Computed values

Task: estimate the r2SCAN result for an O vacancy with added 2 F near the interface of amorphous HfO2 on amorphous In2O3 (0.6 Å into the amorphous In2O3 from interface 1) (remark: one site in one model; a lower state of another sort isn't counted; a lower structure may be missing; not checked against measurements).
Answer: binding energy (positive if bound) relative to 2 separate atoms of interstitial F 5.8 Å into the amorphous In2O3 (Fermi level at the VBM of amorphous In2O3) 2.14 eV